First-principles data

- monoclinic AlGa3NP3 in Pm: HSE energy of mixing from Ga3AlP4 and Ga3AlN4 in the Pm structure 139.3 meV/atom